DFT results

rhombohedral MgGeO$_3$ (R32, rhombohedral), -0.8% biaxial strain in the (11-20) plane; r²SCAN (remark: doubtful); directionally averaged hole effective mass (harmonic mean): 2.484 mₑ